Calculated properties

Compound; System; Functional; Remark; Result
gaseous BMe2(acac); name: (acetylacetonato)dimethylborane; G0W0@ωB97X-D3(BJ)//ωB97X-D3(BJ); not checked against measurements; "negative of the energy of occupied level 19 relative to vacuum, counted from the highest, degenerate levels grouped 21.2 eV; negative of the energy of occupied level 20 relative to vacuum, counted from the highest, degenerate levels grouped 22.2 eV; negative of the energy of occupied level 21 relative to vacuum, counted from the highest, degenerate levels grouped 23.3 eV; negative of the energy of occupied level 22 relative to vacuum, counted from the highest, degenerate levels grouped 24.6 eV; negative of the energy of occupied level 23 relative to vacuum, counted from the highest, degenerate levels grouped 25.4 eV; negative of the energy of occupied level 24 relative to vacuum, counted from the highest, degenerate levels grouped 32.1 eV"
InN (space group P63mc) with 2.78% S occupancy of the N sites (8.9×10²⁰ S atoms per cm³); periodic dopants in charge state q = 0, undoped lattice parameters from r2SCAN, w/o SOC; HSE06 on r2SCAN geometries; this method missed its lab check; "c-axis optical effective mass of the undoped host at the same electron density in the rigid-band approximation 0.361 m_e; optical effective mass perpendicular to the c axis (undoped host, rigid bands, same electron concentration) 0.396 m_e"